Formula	Case	Method	Remark	Result
bare Co(0001) surface	reaction Ru(EtCp)(NC4H4) → C11H12NRu* + H* (by C-H scission; Ru(EtCp)(NC4H4) = (ethylcyclopentadienyl)(pyrrolyl)ruthenium), 0.84 nm² surface unit cell, gas-phase pressure of 10 Pa	transition-state theory on optB88-vdW//r²SCAN+rVV10	r2SCAN+rVV10 missed its lab check on sticking probabilities; a higher saddle may lie on the way; assumes that the H is carried off; crowded by its periodic images; the adsorbed molecule has a nearly broken bond	log10 of the net rate per site in s⁻¹, ignoring competing reactions (150 °C) -1.2; log10 of the net rate per site in s⁻¹, ignoring competing reactions (250 °C) 1.5; log10 of the net rate per site in s⁻¹, ignoring competing reactions (350 °C) 3.3
bare Cu(111) surface	bis(cyclopentadienyl)dimethylhafnium adsorbed on a full inhibitor layer of acetic acid (bound by AcOH → C2H3O2* + ½ H2; 6.7 per nm²), less one molecule per cell,, 1.48 nm² surface unit cell, gas-phase pressure of 10 Pa	transition-state theory on optB88-vdW//r²SCAN+rVV10	not checked against measurements; with estimated vibrations	log10 of the equilibrium fractional coverage by the intact molecule, ignoring reactions (250 °C) -7.6
TiN(111), with a full layer of F in the places of the next N	reaction MoOCl4 → MoCl4* + O* (in which further bonds part too), 0.93 nm² cell, gas at 10 Pa	transition-state theory on r²SCAN+rVV10	this method missed its lab check on sticking probabilities; a structure isn't fully relaxed; includes a rearrangement of the surface; its electronic state is in doubt; other bonds change too; the path was followed in a higher electronic state; the saddle may be that of another motion	Arrhenius activation energy of the reaction from the adsorbed state (250 °C) 0.27 eV; log10 of the prefactor of the reaction from the adsorbed state in s⁻¹ (250 °C) 12.6; log10 of the rate constant of the reaction from the adsorbed state in s⁻¹ (250 °C) 10.0
Si-H/NH-terminated β-Si<sub>3</sub>N<sub>4</sub>(0001) (6.0 and 6.0 nm⁻², respectively)	reaction Si-H* + Ru(tmm)(CO)3 → Si-Ru(CO)3(tmm·H)* (Ru(tmm)(CO)3 = tricarbonyl(trimethylenemethane)ruthenium), surface cell area 1.50 nm²	rev-vdW-DF2//r²SCAN+rVV10	not checked against measurements	reaction energy (from the separated reactants to the adsorbed products) 0.34 eV
fluorine-functionalized amorphous HfO<sub>2</sub> at a coverage of 6.7 F/nm²	MoCl5 adsorbed on a full inhibitor layer of butanethiol (bound by BuSH + F* → C4H9S* + HF; 4.2 per nm²), less one molecule per cell,, surface cell area 1.19 nm²	HSE06-D3(BJ)//r²SCAN+rVV10	not checked against measurements; one patch of a glass that a learned potential made; the slab has a lower form	molecular adsorption energy (negative if bound) -1.21 eV
amorphous Al<sub>2</sub>O<sub>3</sub> surface with an OH density of 7.2 nm⁻²	reaction C6H15Si* + H2 → C6H16Si + H* at a full inhibitor layer of butyl(dimethylamino)dimethylsilane (bound by SiMe2(nBu)(NMe2) + H* → SiC6H15* + C2H7N; 2.7 per nm²), 1.11 nm² surface unit cell, gas-phase pressure of 10 Pa	transition-state theory on HSE06-D3(BJ)//r²SCAN+rVV10	r2SCAN+rVV10 missed its lab check on layers' densities and losses; one patch of a glass that a learned potential made; the slab has a lower form; with estimated vibrations	log10 of the net rate per site in s⁻¹, ignoring competing reactions (150 °C) -24.3; log10 of the net rate per site in s⁻¹, ignoring competing reactions (250 °C) -19.2; log10 of the net rate per site in s⁻¹, ignoring competing reactions (350 °C) -15.7; log10 of the net rate per site in s⁻¹, ignoring competing reactions (450 °C) -13.2
bare Ru(0001) surface	reaction [C2H3O2]* + Ru(C6H6)(chd) → [C2H3O2]Ru(C6H6)* + chd (Ru(C6H6)(chd) = (benzene)(1,3-cyclohexadiene)ruthenium) at a full inhibitor layer of acetic acid (bound by AcOH → C2H3O2* + ½ H2; 7.6 per nm²), 1.57 nm² surface unit cell, gas-phase pressure of 10 Pa	transition-state theory on optB88-vdW//r²SCAN+rVV10	not checked against measurements; from a constrained structure, not a true saddle; the true top may be higher; with estimated vibrations	log10 of the net rate per site in s⁻¹, ignoring competing reactions (150 °C) -28.7; log10 of the net rate per site in s⁻¹, ignoring competing reactions (250 °C) -23.2; log10 of the net rate per site in s⁻¹, ignoring competing reactions (350 °C) -19.6
clean tungsten-terminated WC(0001)	reaction Hf(NEtMe)4 → C12H31HfN4* + H* (by C-H scission; Hf(NEtMe)4 = tetrakis(ethylmethylamido)hafnium), 0.88 nm² surface unit cell, gas-phase pressure of 10 Pa	transition-state theory on optB88-vdW//r²SCAN+rVV10	r2SCAN+rVV10 missed its lab check on sticking probabilities; a lower, reacted state exists; crowded by its periodic images	Arrhenius activation energy of the reaction from the adsorbed state (250 °C) 0.36 eV; log10 of the rate constant of the reaction from the adsorbed state in s⁻¹ (250 °C) 8.9; log10 of the reverse rate constant in s⁻¹ (250 °C) 3.3; log10 of the reaction probability per collision (250 °C) 0.0
methylated amorphous SiO<sub>2</sub> with 2.8 Si-CH<sub>3</sub>/nm² and 1.4 OH/nm² (model of SiOCH)	reaction O-[C3H9Si]* + Cu(dmap)2 → O-Cu(dmap)* + [C3H9Si]dmap (Cu(dmap)2 = bis(1-dimethylamino-2-propoxo)copper) at a full inhibitor layer of (dimethylamino)trimethylsilane (bound by SiMe3(NMe2) + H* → SiC3H9* + C2H7N; 0.7 per nm²), 1.45 nm² surface unit cell, gas-phase pressure of 10 Pa	transition-state theory on ωB97M-V//r²SCAN+rVV10	not checked against measurements; one patch of a glass that a learned potential made; the slab may have a lower form; with estimated vibrations	log10 of the rate constant of the reaction from the adsorbed state in s⁻¹ (250 °C) -1.1
bare W(110) surface	HfCl4 adsorbed on a full inhibitor layer of phenol (bound by phenol → C6H5O* + ½ H2; 2.7 per nm²), 1.48 nm² surface unit cell, gas-phase pressure of 10 Pa	transition-state theory on rev-vdW-DF2//r²SCAN+rVV10	not checked against measurements; with estimated vibrations	log10 of the equilibrium fractional coverage by the intact molecule, ignoring reactions (250 °C) -8.4
wurtzite CoO(0001) with 5.7 bridging OH per nm² (a model of cobalt's native oxide)	inhibitor layer of ethanol (bound by EtOH + OH* → C2H5O* + H2O), 1.40 nm² cell, 0.7 molecules per nm²	r²SCAN+rVV10	-	fraction of the surface covered by the molecules' van der Waals spheres 0.13; diameter of the widest opening 9.6 Å; mean height of the molecules' top atoms above the surface 2.6 Å
clean c-TaN(100), distorted	bis(ethylbenzene)molybdenum adsorbed, 1.54 nm² surface unit cell, gas-phase pressure of 10 Pa	transition-state theory on rev-vdW-DF2//r²SCAN+rVV10	not checked against measurements; a structure isn't fully relaxed; its electronic state is in doubt; the adsorbed molecule has a nearly broken bond; the ideal slab's distortion is peculiar to this cell	log10 of the equilibrium fractional coverage by the intact molecule, ignoring reactions (250 °C) -3.7